First-principles data

Q: What does PBEsol give for a (1 0 0)-oriented surface of tetragonal ScRh₂Si in I4/mmm (t_film = 8.2 Å)?
A: The mean density of states in a window of roughly ±0.2 eV centred on EF is 0.447 states/eV per atom.